Simulation summary

When Al(CH3CH(CH2)CH3)2Cl adsorbed on Al/Cu-terminated η2-CuAl(001) (axes b < c < a) is calculated with rev-vdW-DF2 (remark: this method missed its lab check on binding energies), the harmonic free energy of adsorption at 10 Pa (200 °C) is -0.53 eV, the harmonic free energy of adsorption at 10 Pa (300 °C) is -0.23 eV and the harmonic free energy of adsorption at 10 Pa (400 °C) is 0.07 eV.